First-principles data

Crystal; Case; Theory; Remark; Quadrupole coupling C_Q of ¹¹⁵In [MHz]; Field-gradient asymmetry η
amorphous InGaZnO₄ with a low mass density of 5.53 g cm⁻³; "In atom (neighbours O at 2.05, 2.08, 2.13, 2.20 and 2.26 Å; nearest metal Zn at 3.10 Å; 2.15 Å from the defect) at an O vacancy (charge +2; the missing O was bonded to 2 In, 1 Ga and 1 Zn; nearest metals Ga at 2.0 Å, Zn at 2.0 Å, In at 2.2 Å, In at 2.7 Å and In at 2.8 Å)"; LAK on r²SCAN geometries; "such values missed their lab check, which had only other elements; a learned potential made the glass"; 269; 0.79